At the DFT-HSE06 level, AlInS$_{4}$Sr (space group P4/nbm, No. 125) shows a volume of 25.6 Å³/atom.